According to LDA, Sn3Se2Te (P-3m1) has an arithmetic mean of the Voigt and Reuss shear moduli of 31.36 GPa, a VRH-averaged elastic modulus E of 79.45 GPa, a C11 of 97.53 GPa, a C12 of 28.75 GPa, a C13 of 44.99 GPa and a C33 of 78.31 GPa.
At the PET-OMAD-S (machine-learned potential) level, LiZn3 (No. 194) shows an arithmetic mean of the Voigt and Reuss shear moduli of 35.20 GPa, a VRH-averaged elastic modulus E of 89.61 GPa, a C11 of 104.0 GPa, a C12 of 59.45 GPa, a C13 of 31.39 GPa and a C33 of 139.8 GPa.
According to PET-OMAD-S (machine-learned potential), YLuNi2Sb2 (No. 115) has an arithmetic mean of the Voigt and Reuss shear moduli of 55.30 GPa, a VRH-averaged elastic modulus E of 140.3 GPa, a maximum phonon frequency at Γ (simulation cell) of 214.3 1/cm, an E_mix (ref. LuNiSb and YNiSb, both F-43m) of 3.81 meV/atom, an isotropic Poisson ratio (VRH) of 0.269 and an aggregate compressional wave velocity VP of 4.520 km s⁻¹.
At the PBEsol level, ScYN2 (No. 129) shows an arithmetic mean of the Voigt and Reuss shear moduli of 138.9 GPa, a VRH-averaged elastic modulus E of 332.6 GPa, a C11 of 367.9 GPa, a C12 of 91.33 GPa, a C13 of 89.07 GPa and a C33 of 372.0 GPa.
According to PET-OMAD-S (machine-learned potential), In4SbP3 (P-43m) has an arithmetic mean of the Voigt and Reuss shear moduli of 27.67 GPa, a VRH-averaged elastic modulus E of 71.39 GPa, a maximum phonon frequency at Γ (simulation cell) of 297.4 1/cm, an E_mix (ref. InP and InSb, both F-43m) of 36.98 meV/atom, an isotropic Poisson ratio (VRH) of 0.290 and an empirical Vickers hardness estimate of 4.178 GPa.
According to PET-OMAD-S (machine-learned potential), BeHgZnTe3 (No. 156) has an arithmetic mean of the Voigt and Reuss shear moduli of 17.81 GPa, a VRH-averaged elastic modulus E of 47.47 GPa, a C11 of 71.04 GPa, a C12 of 30.97 GPa, a C13 of 32.33 GPa and a C33 of 96.93 GPa.
At the PET-OMAD-S (machine-learned potential) level, BaSrTe2 (No. 123) shows an arithmetic mean of the Voigt and Reuss shear moduli of 17.88 GPa, a VRH-averaged elastic modulus E of 45.11 GPa, a maximum phonon frequency at Γ (simulation cell) of 120.2 1/cm, an E_mix (ref. BaTe and SrTe, both Fm-3m) of 22.18 meV/atom, an isotropic Poisson ratio (VRH) of 0.261 and an aggregate compressional wave velocity VP of 3.300 km s⁻¹.
At the MACE-MPA-0 (machine-learned potential) level, Ti2InB (P63/mmc) shows an arithmetic mean of the Voigt and Reuss shear moduli of 55.78 GPa, a VRH-averaged elastic modulus E of 145.8 GPa, a C11 of 192.1 GPa, a C12 of 96.87 GPa, a C13 of 85.16 GPa and a C33 of 215.0 GPa.
At the PBEsol level, Al3BN2P2 (No. 115) (ε_[001] = +1.6%, uniaxial) shows an arithmetic mean of the Voigt and Reuss shear moduli of 93.22 GPa, a VRH-averaged elastic modulus E of 231.3 GPa, a C11 of 301.9 GPa, a C12 of 39.70 GPa, a C13 of 109.0 GPa and a C33 of 220.6 GPa.
At the PBEsol level, Be2SeS (P-4m2) shows an arithmetic mean of the Voigt and Reuss shear moduli of 59.38 GPa, a VRH-averaged elastic modulus E of 145.2 GPa, a maximum phonon frequency at Γ (simulation cell) of 643.0 1/cm, an E_mix (ref. BeSe and BeS, both F-43m) of 14.93 meV/atom, an isotropic Poisson ratio (VRH) of 0.223 and an aggregate compressional wave velocity VP of 6.944 km s⁻¹.
According to PBEsol, CaGaGeH (No. 156) has an arithmetic mean of the Voigt and Reuss shear moduli of 42.86 GPa, a VRH-averaged elastic modulus E of 102.4 GPa, a C11 of 149.9 GPa, a C12 of 41.44 GPa and a C13 of 22.58 GPa.
At the PBEsol level, InGa2N3 (P3m1) shows an arithmetic mean of the Voigt and Reuss shear moduli of 79.67 GPa, a VRH-averaged elastic modulus E of 205.6 GPa, a C11 of 286.6 GPa, a C12 of 102.4 GPa and a C13 of 87.48 GPa.